monoclinic hafnia (#14), pair made of S at the O position and Y at the Hf position (SO–YHf), charge 0, spin 1/2, on the O site with 3 Hf at a mean 2.08 Å, about C1 symmetry, nucleus: Hf with 6 O at 2.07 to 2.19 Å and 1 S at 2.46 Å, 2.46 Å from the atom with the most spin / PBEsol on HSE06 geometries (remark: this charge is never the stable one; the isotropic part lacks core polarization) / isotropic ¹⁷⁷Hf hyperfine coupling a: -10.6 MHz / axial ¹⁷⁷Hf hyperfine coupling b (A∥ = a + 2b): -0.47 MHz